First-principles data

r²SCAN run on CoNi2B2 (Pnnm) finished: net magnetic moment = 0.0 μB/atom
r2SCAN+rVV10 run on Rb2(NH2)Cl (Pnma) finished: net magnetic moment = 0.0 μB/atom